We ran r2SCAN on Cu2NiSnO4 (P2/m, No. 10) (spins parallel) and found that its average volume per atom is 12 Å³/atom.
We ran PBEsol on K2CaMnV2O8 (P-3m1, No. 164) and found that its average volume per atom is 13 Å³/atom.
We ran PET-OMAD-S+D3(BJ) (machine-learned potential) on Mg2Zn3SeSTe3 (C2221) and found that its average volume per atom is 26 Å³/atom.
We ran PBEsol on CeAu2Ga2 (I4/mmm, No. 139) and found that its average volume per atom is 20 Å³/atom.